Calculated properties

Formula, Space group, Case, Theory, Remark, Result
LuWN3, Ama2, -, GGA-PBEsol, doubtful, hole eff. mass (directional harmonic avg.) 0.793 m_e
LaMgPtGe2, I-4m2, -, r2SCAN meta-GGA, -, mean atomic volume 20 Å³ per atom
TaSe2H, R3m, on the lattice of TaS2H, GW (G0W0@HSE06), -, calculated lowest direct band-gap energy E_dir 2.936 eV
Mo3WO12, Cm, -2.4% biaxial strain in the (001) plane, GGA-PBEsol, -, softest optical mode frequency at q = 0 (negative if unstable) -108.0 1/cm
CaPt3P, I4mm, -, GGA-PBEsol, -, ΔHf -0.9 eV per atom
BaFeAsO6, P312, on the lattice of BaRuAsO6, HSE06 hybrid DFT, -, total magnetic moment per atom 0.3 μB/atom
HfNb2CN2, Immm, -, HSE06 hybrid DFT, doubtful: it includes the strain energy of another functional's geometry, ΔHf -1.2 eV per atom
Na8SeS3, Pm-3m, -, PET-MAD-S 1.6+D3(BJ) (machine-learned potential), -, ΔHf -1.3 eV per atom
CaSr3Zn2, P4mm, on the lattice of BaSr3Zn2, DFT-LDA, -, calculated band gap Eg 0.0 eV
ilmenite-type TiNiO3, -, -, B1WC, not the ground state, calculated band gap Eg 3.4 eV
MoZr3Nb2N6, P-6m2, -, r2SCAN meta-GGA, -, density of states within about 0.4 eV of the Fermi energy 0.431 states/eV per atom
CaMnSiCO6, R3, -, HLE17, -, hole eff. mass (directional harmonic avg.) 2.795 m_e; largest on-site spin moment 4.679 μB